Co at the Σ = 9 (114)[1-10] symmetric tilt grain boundary in fcc Rh, substituting for Rh, 0.82 solute atoms per nm²
functional: DFT (PBEsol)
magnetic moment of the Co solute: 1.67 μB